| Compound | Space group | System | Functional | Remark | Result | experiment |
|---|---|---|---|---|---|---|
| free-standing (01-11) film of 6 cation layers cut from hexagonal (P-3m1) La2O3 | - | indices based on a 3.9 × 3.9 × 6.1 Å unit cell, 2×1 supercell, coverage of 8 H2O per 55 Å² on each side | r²SCAN+rVV10 | this method missed its lab check | E_surf (mean of both faces, relative to the crystal and free H2O at 0 K) -1.5 J m-2; ΔE per adsorbed H2O with respect to the clean film (negative when adsorption is favored) -1.053 eV | - |
| TiN (titanium nitride) | Fm-3m | (221) slab, unreconstructed step, vicinal (111) with Ti-terminated terraces, second-lowest-energy edge in PBEsol at midway chemical potentials, least-coordinated atom Ti (2 neighbours), 0.33 N atoms per period missing compared with bulk and terraces | RPBE on rescaled PBEsol geometries | not checked against measurements | E_surf (chemical potentials midway between the pure elements' limits) 3.4 J m-2 | - |
| freestanding (101)-oriented tetragonal Hf0.5Zr0.5O2 (P42/nmc) thin film with a thickness of 5 cation layers | - | indices in the a, b, c = 3.6, 3.6, 5.2 Å setting, Hf/Zr alternating plane by plane, after adsorption of 3 HCl per side per 45 Å² cell | r²SCAN+rVV10 | not checked against measurements; it may have no barrier to the lower form; only metastable | E_surf (mean of both faces, relative to the crystal and free HCl at 0 K) -0.1 J m-2; energy relative to the most stable structure found for this film 18 meV per cation | - |
| W | Im-3m | (734) surface, unreconstructed, vicinal to (211) | PBEsol | not checked against measurements | E_surf 3.9 J m-2 | W (Im-3m): mean surface energy = 2.8 J/m² (solid-vapor surface) |
| freestanding (100) film of cubic-phase CeO2 (fluorite, space group Fm-3m) with a thickness of 6 cation layers | - | in-plane lattice: relaxed, reference area: as cut, surfaces: bare | one-shot HSE06 on r²SCAN+rVV10 orbitals and geometries | not checked against measurements | E_surf (mean of both faces) 1.3 J m-2; energy with respect to the fluorite-type bulk (Fm-3m) 402.9 meV per cation | - |
| a free-standing (0001) film of 6 cation layers cut from wurtzite (P63mc) ZnO | - | 2×2 cell, with 2 × (OH⁻ added on the positive face and H⁺ added on the negative face) per 36 Å² cell | r²SCAN+rVV10 | not checked against measurements | E_surf (mean of both faces, relative to the crystal and free H2O at 0 K) 0.6 J m-2; energy relative to bulk wurtzite (P63mc) and isolated H2O at 0 K 115.6 meV per cation | - |
| freestanding (111)-oriented ZrO2 thin film 6 cation layers thick, cut from the ferroelectric orthorhombic Pca2_1 phase | - | polarized along c, with OH⁻ and H⁺ bound to the positive and negative surfaces respectively, each at a coverage of 1 per 46 Å² | r²SCAN+rVV10 | not checked against measurements | E_surf (mean of both faces, relative to the crystal and free H2O at 0 K) 1.2 J m-2; E − E_ref (ref.: bulk monoclinic P21/c with isolated H2O at 0 K) 312.6 meV per cation; E(parent bulk) − E(monoclinic P21/c bulk) 34.8 meV per cation; E_ads per charge pair put on the faces of the bare film by taking up H2O (negative if favourable) -2.581 eV | - |
| freestanding (001)-oriented tetragonal HfO2 (P42/nmc) thin film with a thickness of 6 cation layers | - | orientation given for a 3.6 × 3.6 × 5.2 Å bulk cell, each surface carrying 4 adsorbed H2O per 25 Å² | HSE06 on r²SCAN+rVV10 geometries | the same calculation in r2SCAN+rVV10 missed its lab check; it may have no barrier to the lower form; only metastable | E_surf (mean of both faces, relative to the crystal and free H2O at 0 K) -0.5 J m-2 | - |